DFT results

| Formula | Symmetry | System | Functional | Remark | Result |
|---|---|---|---|---|---|
| IrPt$_{3}$ intermetallic | P4/nmm | (1 0 0) surface plane, film 8.2 angstroms in thickness | r2SCAN meta-GGA | doubtful: it includes the strain energy of another functional's geometry | surface energy per unit area 2.32 J/m^2 |
| Zr2TiMo3N6 | P312 | neutral Mo vacancy (site 1 of 3), 36-atom cell | r2SCAN meta-GGA | - | density of states N(E) averaged over approximately E$_{F}$ ± 0.4 eV 0.315 states/eV per atom |